Calculated properties

According to rev-vdW-DF2, TaF$_5$* + Si* → TaF$_4$* + SiF* on TaSi$_2$(10$\bar{1}$2) (Si termination, precovered with 11.8 Si per nm²) (1.53 nm² cell) (remark: the barrier may be too low, as DFT didn't follow the whole path; DFT didn't follow the whole path) has a Ta-F separation at the saddle point for the dissociating bond of 2.64 Å, a length of the forming F-Si bond in the transition state of 1.70 Å, a ν$_{imag}$ of the transition state (magnitude, slab frozen) of 40 cm-1, a total net Bader charge of the adsorbed species in the TS geometry of 0.08 e and a ZPE(TS) − ZPE(reactant state) of -0.01 eV.